First-principles data

| Compound | Symmetry | System | Functional | Result | measured |
|---|---|---|---|---|---|
| triclinic RuY3GdI5 | P1 | - | DFT-r2SCAN | mass per unit volume 5.48 g/cc; energy relative to competing phases 27 meV/atom; crystal binding energy relative to isolated atoms 4.14 eV atom⁻¹ | - |
| tetragonal AlMn2Ge2 | P4/nmm | - | DFT-r2SCAN | mass per unit volume 6.12 g/cc; energy relative to competing phases 75 meV/atom; crystal binding energy relative to isolated atoms 3.68 eV atom⁻¹; density of states at the Fermi level 0.41 per eV per atom | - |
| Mn2CuGa | P4/mmm | - | DFT-r2SCAN | mass per unit volume 7.32 g/cc; energy relative to competing phases 79 meV/atom; crystal binding energy relative to isolated atoms 3.40 eV atom⁻¹; density of states at the Fermi level 0.61 per eV per atom | - |
| orthorhombic MnRhO5Se | Pmma | - | r²SCAN+U+rVV10 | mass per unit volume 5.02 g/cc; energy relative to competing phases 226 meV/atom; density of states at the Fermi level 0.20 per eV per atom | - |
| orthorhombic BiY3O6 | Pca21 | - | r²SCAN+rVV10 | mass per unit volume 6.18 g/cc; energy relative to competing phases 42 meV/atom; crystal binding energy relative to isolated atoms 6.51 eV atom⁻¹ | - |
| Co2AsP | P21/m | - | DFT-r2SCAN | mass per unit volume 7.54 g/cc; energy relative to competing phases 57 meV/atom; density of states at the Fermi level 0.31 per eV per atom | - |
| Li3YMn2Zr2N6 | Cm | - | DFT-r2SCAN | mass per unit volume 5.05 g/cc; energy relative to competing phases 93 meV/atom; crystal binding energy relative to isolated atoms 5.15 eV atom⁻¹ | - |
| tetragonal Pt2NiCo7 | P4/mmm | - | DFT-r2SCAN | mass per unit volume 12.00 g/cc; energy relative to competing phases 92 meV/atom; crystal binding energy relative to isolated atoms 4.92 eV atom⁻¹; density of states at the Fermi level 0.88 per eV per atom | - |
| monoclinic TiGeO4 | P2/c | - | DFT-r2SCAN | mass per unit volume 5.08 g/cc; energy relative to competing phases 142 meV/atom; crystal binding energy relative to isolated atoms 5.75 eV atom⁻¹ | - |
| C8HS | P1 | no spin | r²SCAN+rVV10 | mass per unit volume 1.99 g/cc; crystal binding energy relative to isolated atoms 6.71 eV atom⁻¹ | - |
| orthorhombic PdMn2 | Cmmm | - | DFT-r2SCAN | mass per unit volume 8.09 g/cc; energy relative to competing phases 29 meV/atom; crystal binding energy relative to isolated atoms 3.85 eV atom⁻¹; density of states at the Fermi level 0.33 per eV per atom | - |
| monoclinic ZnSrSb3 | C2/m | - | DFT-r2SCAN | mass per unit volume 5.75 g/cc; energy relative to competing phases 144 meV/atom; crystal binding energy relative to isolated atoms 2.59 eV atom⁻¹; density of states at the Fermi level 0.34 per eV per atom | - |
| hexagonal MoGa2Se6 | P63/mmc | - | r²SCAN+rVV10 | mass per unit volume 5.62 g/cc; energy relative to competing phases 208 meV/atom; crystal binding energy relative to isolated atoms 3.57 eV atom⁻¹; density of states at the Fermi level 0.25 per eV per atom | - |
| monoclinic TaHf2C | P21/m | - | DFT-r2SCAN | mass per unit volume 13.65 g/cc; energy relative to competing phases 43 meV/atom | - |
| half-Heusler NiMnSb | - | - | DFT-r2SCAN | mass per unit volume 7.65 g/cc; crystal binding energy relative to isolated atoms 3.86 eV atom⁻¹; density of states at the Fermi level 0.292 per eV per atom | density 7530 kg/m³ (C1_b half-Heusler) |
| monoclinic In2Hf2Se12P2 | C2/m | - | r²SCAN+rVV10 | mass per unit volume 5.67 g/cc; crystal binding energy relative to isolated atoms 3.94 eV atom⁻¹ | - |
| Al4Ge3 | Imm2 | - | DFT-r2SCAN | mass per unit volume 3.58 g/cc; energy relative to competing phases 48 meV/atom; crystal binding energy relative to isolated atoms 3.67 eV atom⁻¹; density of states at the Fermi level 0.14 per eV per atom | - |
| monoclinic MoNb2O6 | P21/c | - | DFT-r2SCAN | mass per unit volume 6.01 g/cc; crystal binding energy relative to isolated atoms 6.50 eV atom⁻¹ | - |
| hexagonal Ti2GeN | P63/mmc | - | DFT-r2SCAN | mass per unit volume 5.94 g/cc; energy relative to competing phases 24 meV/atom; crystal binding energy relative to isolated atoms 5.81 eV atom⁻¹; density of states at the Fermi level 0.50 per eV per atom | - |
| tetragonal Nb3Ti2C | I4/mmm | - | DFT-r2SCAN | mass per unit volume 6.68 g/cc; energy relative to competing phases 246 meV/atom; crystal binding energy relative to isolated atoms 6.18 eV atom⁻¹; density of states at the Fermi level 1.04 per eV per atom | - |
| tetragonal RuNaO2F2 | P-421m | - | DFT-r2SCAN | mass per unit volume 4.40 g/cc; energy relative to competing phases 23 meV/atom; crystal binding energy relative to isolated atoms 4.37 eV atom⁻¹ | - |
| MgAgSb | I-4c2 | - | r²SCAN+rVV10 | mass per unit volume 6.36 g/cc; crystal binding energy relative to isolated atoms 2.85 eV atom⁻¹ | - |
| monoclinic YLaO3 | Cm | - | DFT-r2SCAN | mass per unit volume 5.96 g/cc; energy relative to competing phases 30 meV/atom; crystal binding energy relative to isolated atoms 7.06 eV atom⁻¹ | - |
| monoclinic B2O3 | Cc | - | DFT-r2SCAN | mass per unit volume 3.27 g/cc; energy relative to competing phases 114 meV/atom; crystal binding energy relative to isolated atoms 6.61 eV atom⁻¹ | B2O3 (amorphous): density 1812 kg/m³ (298 K); B2O3 (phase not stated): cohesive energy 748.81 kcal/mol, or 6.4943 eV per atom (single crystal, 0 K) |